Simulation summary

Zr3N2S in P63/mmc / DFT-r2SCAN / a-axis lattice constant 3.291 Å / c 17.69 Å
monoclinic Ni$_3$In$_4$ in C2/m, (110) slab, 11.6 Å thick / r2SCAN+rVV10 (remark: doubtful: it includes the strain energy of another functional's geometry) / E$_{surf}$ 1.38 J m⁻²
monoclinic CdHg$_2$Zn$_3$Te$_6$ in Pm, neutral cadmium antisite on the mercury site (site 1 of 2), 24 atoms per supercell, pure elements as reference / DFT-r2SCAN / E$_f$ -0.74 eV
triclinic LiFeO$_3$ in P1 / HISS (remark: not the ground state) / computed largest energy gap near the Fermi level 2.898 eV / computed E$_{LUMO}$ − E$_{HOMO}$ 2.898 eV / largest local magnetic moment (spin contribution) 2.783 μ_B
TiAg, (101) surface slab, around 14 Å in thickness / HSEsol / computed band-gap energy 0.00 eV
hexagonal K$_2$HfH$_6$ in P$\bar{6}$2m, cesium at the potassium position, 1/12 substitution / DFT-HSE06 / computed largest energy gap near the Fermi level 4.759 eV / computed E$_{LUMO}$ − E$_{HOMO}$ 4.759 eV
Cu$_2$Al, (10$\bar{1}$0) surface slab, parent-cubic {211} orientation, thickness of about 11 Å, with replacement of the outermost aluminum by platinum / TASK / DOS within ~0.2 eV of E$_F$ 0.306 states/eV per atom
orthorhombic Sr$_3$GeO in Imma, arsenic at the germanium position, 1/8 substitution / SCAN+rVV10 (remark: doubtful) / net spin magnetisation per cell 0.500 μ_B / largest local magnetic moment (spin contribution) 0.023 μ_B
Rh6SnSb in Fm-3m / HSE12s / DOS within ~0.4 eV of E$_F$ 0.529 states/eV per atom
tetragonal La$_2$Ni$_3$P$_4$ in P$\bar{4}$m2, neutral phosphorus vacancy (3-fold site), 36-site supercell / GAM / DOS within ~0.4 eV of E$_F$ 0.479 states/eV per atom
monoclinic Al$_5$N$_3$As$_2$ in C2 / DFT-r2SCAN / atomic volume 14.3 Å³ per atom
tetragonal PdCu$_4$Zn$_5$ in P4/mmm / DFT-PBEsol / elastic stiffness constant C$_{33}$ 147.3 GPa / elastic stiffness constant C$_{44}$ 94.59 GPa / Poisson's ratio (Voigt–Reuss–Hill average) 0.386
tetragonal La$_2$IrPd in P4/mmm, (110) slab, 7.6 Å thick / DFT-r2SCAN / mean nearest-neighbour distance 3.010 Å / separation of the film's two opposite outermost atomic planes 5.151 Å / closest atom–atom distance 2.886 Å
monoclinic Be$_2$ZnSe$_3$ in Cc, (010) slab, 11.3 Å thick / BEEF-vdW / valence band maximum below the vacuum level 6.04 eV
trigonal Zr$_3$Ta$_2$AlC$_2$ in P3m1, neutral zirconium vacancy (site 2 of 3), 32 atoms per supercell, pure elements as reference / DFT-r2SCAN / E$_f$ 5.51 eV
BaPd6Ge4 in P-6m2, Ga substituting for Ge (9-fold site), 1 in 12 / r2SCAN+SOC / DOS within ~0.4 eV of E$_F$ 0.396 states/eV per atom
tetragonal NiAlS$_2$ in I$\bar{4}$2d, (110) slab, 7.3 Å thick / mBEEF / valence band maximum below the vacuum level 5.96 eV
tetragonal Cu$_2$PSe$_4$ in I$\bar{4}$2m, (101) slab, 9.7 Å thick / DFT-r2SCAN / work function 5.52 eV
AcHBrI in R3m, Se substituting for Br, 1 in 7 / MS-B86bl (remark: doubtful: it includes the strain energy of another functional's geometry) / substitution energy E$_{sub}$ 2.56 eV
orthorhombic Zr$_3$AlS in Cmcm, hafnium at the zirconium position (15-fold site), 1/18 substitution / DFT-r2SCAN / a-axis lattice constant 3.522 Å / b-axis length 12.12 Å / c 9.422 Å / mean dopant–neighbour distance over the 2 closest atoms 2.535 Å / volumetric strain based on volume per atom -0.267 %
ErCu2Si2 in I4/mmm / DFT-PBEsol / ΔH$_f$ -0.61 eV atom⁻¹
SrCaScCuO6 in F-43m / DFT-PBEsol / atomic volume 11.7 Å³ per atom
ScAs (scandium monoarsenide), (001) surface slab, around 14 Å in thickness / DFT (LDA) / DOS within ~0.2 eV of E$_F$ 0.141 states/eV per atom
orthorhombic Mg$_3$AlSc$_2$Cd$_2$ in Immm / DFT (LDA) (remark: doubtful: it includes the strain energy of another functional's geometry) / ΔH$_f$ -0.25 eV atom⁻¹
monoclinic Zr$_3$NbBi in C2/m / DFT-PBEsol (remark: without LO-TO splitting) / highest-frequency Γ mode without LO–TO splitting 207 cm-1
orthorhombic CaZn$_2$Al$_2$ in Cmme / DFT-r2SCAN / a-axis lattice constant 5.892 Å / b-axis length 5.899 Å / c 11.06 Å
monoclinic Ga$_5$AlN$_6$ in Pm, neutral gallium vacancy (site 5 of 5), 24-site supercell / DFT-r2SCAN / average outward relaxation of the first-neighbor shell around the defect 0.188 Å / maximum displacement of a host atom from its unrelaxed position 0.226 Å
hexagonal Hf$_3$Zr$_3$FeBi$_2$ in P$\bar{6}$2m / DFT-PBEsol / DOS within ~0.4 eV of E$_F$ 0.911 states/eV per atom / G$_H$ 62.63 GPa / Hill-averaged Young's modulus 159.4 GPa / elastic stiffness constant C$_{11}$ 193.5 GPa / elastic stiffness constant C$_{12}$ 91.46 GPa / elastic stiffness constant C$_{13}$ 76.35 GPa
Fe2Co5Si in Pbam / DFT-PBEsol / minimum optical phonon frequency ω$_{min}$ at the Γ point (imaginary modes negative) 58.17 cm-1
NbMo3SSe7 in P3m1, Sb substituting for S, 1 in 4 / PET-OMAD-S (machine-learned potential) (remark: doubtful: it includes the strain energy of another functional's geometry) / substitution energy E$_{sub}$ 1.72 eV
trigonal Hf$_6$FeGe$_2$ in P31m / DFT-HSE06 / DOS within ~0.4 eV of E$_F$ 0.752 states/eV per atom
ZnCr2Se4 in Fd-3m / DFT-PBEsol / largest local magnetic moment (spin contribution) 2.745 μ_B; vs observed: ordered moment 3 μB (for Cr, 4.2 K)